{"formula": "Sr7PbTa16O48", "sg": "Cm", "xc": "HSEsol", "formation energy [eV/atom]": -3.1}
{"formula": "GaGeS", "sg": "P-3m1", "xc": "r2SCAN+rVV10", "formation energy [eV/atom]": -0.5}
{"formula": "ZnCd2Se3", "sg": "Imm2", "xc": "HSE06+D3", "formation energy [eV/atom]": -0.7}
{"formula": "KHC5O4S2", "sg": "P21/c", "xc": "DFT (r2SCAN)", "formation energy [eV/atom]": -0.7}
{"formula": "InAlN2", "sg": "P3m1", "xc": "DFT (r2SCAN)", "formation energy [eV/atom]": -0.7}
{"formula": "MoIn8Cd7Cs8F48", "sg": "Cm", "xc": "DFT (r2SCAN)", "formation energy [eV/atom]": -2.8}
{"formula": "SnSb3", "sg": "R3m", "xc": "r2SCAN+rVV10", "formation energy [eV/atom]": 0.0}
{"formula": "SnCoSc", "sg": "Pnma", "case": "without spin polarization", "xc": "DFT (r2SCAN)", "formation energy [eV/atom]": -0.4}